r2SCAN gives orthorhombic GaNi2Si3 [C222_1, No. 20] a resistivity times mean free path along worst axis of 31.0 ×10⁻¹⁶ Ω m².